r²SCAN+rVV10 gives the reaction O(g) → O(surface) on clean Ag(111) surface after uptake of 13.9 O atoms/nm² (0.86 nm² surface cell) (remark: this method missed its lab check; a rebuilt layer, which a real surface needn't reach) a mean ΔE_rxn from zero up to this coverage of -3.38 eV.
harmonic transition-state theory on r²SCAN+rVV10//rev-vdW-DF2 predicts that the reaction Hf(N(CH3)2)2Cp(NH)* → Hf(N(CH3)2)2CpN* + H* on Hf/N-terminated HfN(100) (remark: the same calculation in rev-vdW-DF2 missed its lab check on barriers) has a log10(k_1/s⁻¹), forward step, T = 200 °C of -9.3, a log10(k_1/s⁻¹), forward step, T = 300 °C of -5.3, a log10(k_1/s⁻¹), forward step, T = 400 °C of -2.5 and a 300 °C reverse rate constant per site at unit coverages, log10(k/s⁻¹) of -4.6.